* AuCuInZr (#216): r²SCAN C_abs/V of a small sphere in water (400–700 nm) 13 μm²/μm³, C_abs/V of a small sphere in water (700–1350 nm) 6.2 μm²/μm³
* Ga2La3Ni6 (#229): r²SCAN C_abs/V of a small sphere in water (400–700 nm) 16 μm²/μm³, C_abs/V of a small sphere in water (700–1350 nm) 3.7 μm²/μm³
* ErPt2Si2 (I4/mmm): r²SCAN C_abs/V of a small sphere in water (400–700 nm) 22 μm²/μm³, C_abs/V of a small sphere in water (700–1350 nm) 5.8 μm²/μm³
* CrNi2Pt (I-4m2): r²SCAN C_abs/V of a small sphere in water (400–700 nm) 11 μm²/μm³, C_abs/V of a small sphere in water (700–1350 nm) 3.7 μm²/μm³
* AuLaPdSr (#38): r²SCAN C_abs/V of a small sphere in water (400–700 nm) 24 μm²/μm³, C_abs/V of a small sphere in water (700–1350 nm) 9.5 μm²/μm³
* C2La3N3Rh2 (#139): r²SCAN C_abs/V of a small sphere in water (400–700 nm) 11 μm²/μm³, C_abs/V of a small sphere in water (700–1350 nm) 11 μm²/μm³
* AlCuSc (#74): r²SCAN C_abs/V of a small sphere in water (400–700 nm) 24 μm²/μm³, C_abs/V of a small sphere in water (700–1350 nm) 5.4 μm²/μm³
* Cu8La3Zn (#156): r²SCAN C_abs/V of a small sphere in water (400–700 nm) 18 μm²/μm³, C_abs/V of a small sphere in water (700–1350 nm) 4.1 μm²/μm³
* hcp Hf (P63/mmc): r²SCAN C_abs/V of a small sphere in water (400–700 nm) 12 μm²/μm³, C_abs/V of a small sphere in water (700–1350 nm) 4.5 μm²/μm³
* CoMn3N4 (#121): r²SCAN C_abs/V of a small sphere in water (400–700 nm) 20 μm²/μm³, C_abs/V of a small sphere in water (700–1350 nm) 7.9 μm²/μm³
* TaCo4Pd (F-43m): r²SCAN C_abs/V of a small sphere in water (400–700 nm) 12 μm²/μm³, C_abs/V of a small sphere in water (700–1350 nm) 3.8 μm²/μm³
* Sn3Zr (#63): r²SCAN C_abs/V of a small sphere in water (400–700 nm) 11 μm²/μm³, C_abs/V of a small sphere in water (700–1350 nm) 3.6 μm²/μm³
* fluorite-type holmium dihydride: r²SCAN C_abs/V of a small sphere in water (400–700 nm) 8.0 μm²/μm³, C_abs/V of a small sphere in water (700–1350 nm) 33 μm²/μm³
* Ir5Ru (#65): r²SCAN C_abs/V of a small sphere in water (400–700 nm) 6.8 μm²/μm³, C_abs/V of a small sphere in water (700–1350 nm) 1.9 μm²/μm³
* Pt6RhZr (#123): r²SCAN C_abs/V of a small sphere in water (400–700 nm) 10 μm²/μm³, C_abs/V of a small sphere in water (700–1350 nm) 4.2 μm²/μm³
* ScIn2F6 (P-1): r²SCAN C_abs/V of a small sphere in water (400–700 nm) 27 μm²/μm³, C_abs/V of a small sphere in water (700–1350 nm) 1.5 μm²/μm³
* CaSi2Zn6 (#123): r²SCAN C_abs/V of a small sphere in water (400–700 nm) 9.8 μm²/μm³, C_abs/V of a small sphere in water (700–1350 nm) 4.3 μm²/μm³
* CdPtSr (#62): r²SCAN C_abs/V of a small sphere in water (400–700 nm) 21 μm²/μm³, C_abs/V of a small sphere in water (700–1350 nm) 6.8 μm²/μm³
* Sr4InS5 (I4): r2SCAN+rVV10 C_abs/V of a small sphere in water (400–700 nm) 5.4 μm²/μm³, C_abs/V of a small sphere in water (700–1350 nm) 1.3 μm²/μm³
* palladium(II) selenide (#160): r²SCAN C_abs/V of a small sphere in water (400–700 nm) 23 μm²/μm³, C_abs/V of a small sphere in water (700–1350 nm) 4.7 μm²/μm³
* Ag3LaMg9 (#12): r²SCAN C_abs/V of a small sphere in water (400–700 nm) 17 μm²/μm³, C_abs/V of a small sphere in water (700–1350 nm) 3.7 μm²/μm³
* Co2NdP2 (#139): r²SCAN C_abs/V of a small sphere in water (400–700 nm) 17 μm²/μm³, C_abs/V of a small sphere in water (700–1350 nm) 6.3 μm²/μm³
* Bi2MgPt2Ti (#122): r²SCAN C_abs/V of a small sphere in water (400–700 nm) 10 μm²/μm³, C_abs/V of a small sphere in water (700–1350 nm) 2.9 μm²/μm³
* La2HfPt4Si3 (P-4m2): r²SCAN C_abs/V of a small sphere in water (400–700 nm) 15 μm²/μm³, C_abs/V of a small sphere in water (700–1350 nm) 8.9 μm²/μm³